Simulation summary

We ran DFT-r2SCAN on a (331) slab of L21 GeMnRh₂ and found that its surface energy σ is 1.70 J/m². When a (103) slab of InLiTe (P4/nmm) is calculated with r²SCAN+rVV10 (remark: perhaps lowered by a distortion), the surface energy σ is 0.27 J/m². When a (112) slab of CoFeGeSbTa₂ (I2₁2₁2₁) (without spin polarization) is calculated with r²SCAN+rVV10 (remark: may be polar), the surface energy σ is 2.52 J/m². When the (0001) surface of Cr2Si9C9P4 (R3m) (no spin) is calculated with DFT-r2SCAN (remark: may be polar), the surface energy σ is 2.73 J/m². We ran DFT-r2SCAN on the (011) surface of InGaO3 (Pna21) (remark: may be polar) and found that its surface energy σ is 1.12 J/m². We ran DFT-r2SCAN on a (2-1-11) slab of Cu₃I₆Tm (P-31m) and found that its surface energy σ is 0.16 J/m². Measurements on SiO2 (phase not stated) find a mean surface energy of 0.2577 J/m² (powder, filler surface in air, sum of dispersion and polar components, gravimetric wetting measurement). When a (001) slab of silica (Ibam) is calculated with DFT-r2SCAN, the surface energy σ is 2.00 J/m². When a (001) slab of CaGeNaNd₃S₄ (Cm) is calculated with DFT-r2SCAN (remark: may be polar), the surface energy σ is 0.70 J/m². When a (11-28) slab of BePTi (P6₃/mmc) is calculated with DFT-r2SCAN, the surface energy σ is 0.95 J/m². When a (10-10) slab of CaMn₂P₂ (P-3m1) is calculated with DFT-r2SCAN, the surface energy σ is 1.30 J/m². We ran DFT-r2SCAN on a (101) slab of gamma-titanium aluminide and found that its surface energy σ is 1.80 J/m². We ran r²SCAN+U+rVV10 on a (01-1) slab of Cu₃O₄ (P-1) (remark: may be polar) and found that its surface energy σ is 1.11 J/m². We ran DFT-r2SCAN on the (310) surface of Pb2BiVO6 (Cmc21) (remark: perhaps lowered by a distortion) and found that its surface energy σ is 0.27 J/m². We ran DFT-r2SCAN on a (20-21) slab of lanthanum phosphide (P6₃/mmc) and found that its surface energy σ is 0.89 J/m². We ran DFT-r2SCAN on a (011) slab of K₂NbO₆Ta (Amm2) and found that its surface energy σ is 0.88 J/m². When a (010) slab of GePt₆Rh (Cmcm) is calculated with DFT-r2SCAN, the surface energy σ is 1.69 J/m². We ran DFT-r2SCAN on a (011) slab of CoPPt (Pnma) (without spin polarization) and found that its surface energy σ is 1.54 J/m². When a (112) slab of B₆Ba₄Ca₃MgN₁₂Na₂ (C2/m) is calculated with DFT-r2SCAN (remark: perhaps lowered by a distortion), the surface energy σ is 1.06 J/m². We ran DFT-r2SCAN on a (013) slab of BaCuLiS₂ (Fddd) and found that its surface energy σ is 0.47 J/m². When a (20-3) slab of Ge₂N₁₆Si₉Ti (Pm) is calculated with DFT-r2SCAN (remark: may be polar), the surface energy σ is 2.18 J/m². When the (0001) surface of KInB2N2 (P-3m1) is calculated with DFT-r2SCAN, the surface energy σ is 0.05 J/m². When the (001) surface of NaCo2O4 (P21/m) is calculated with r²SCAN+U+rVV10 (remark: may be polar), the surface energy σ is 1.36 J/m². We ran DFT-r2SCAN on a (310) slab of B₂FeW₂ (Immm) and found that its surface energy σ is 3.40 J/m². We ran DFT-r2SCAN on a (11-20) slab of AlAsSZn (R3m) and found that its surface energy σ is 0.66 J/m². We ran DFT-r2SCAN on a (001) slab of Ba₃O₁₀RuSn₂Sr (P4/nmm) and found that its surface energy σ is 0.51 J/m². When a (10-10) slab of C₄MoNZr₄ (P6₃/mmc) is calculated with DFT-r2SCAN, the surface energy σ is 2.69 J/m². When a (01-12) slab of LaO₆Ta₂ (R32) is calculated with DFT-r2SCAN, the surface energy σ is 1.18 J/m². When a (110) slab of CoOs₃Si₆ (P-4c2) is calculated with DFT-r2SCAN, the surface energy σ is 1.74 J/m². When a (010) slab of sodium ferrate (Cmcm) is calculated with r²SCAN+U+rVV10 (remark: may be polar), the surface energy σ is 0.95 J/m². When the (100) surface of CaAu8Al4 (I4/mmm) is calculated with DFT-r2SCAN, the surface energy σ is 0.86 J/m². We ran DFT-r2SCAN on a (10-14) slab of Al₂Ni₃Si₃ (R3m) (without spin polarization) and found that its surface energy σ is 1.45 J/m². When the (100) surface of Ti3Al7 (C2/m) is calculated with DFT-r2SCAN, the surface energy σ is 1.54 J/m².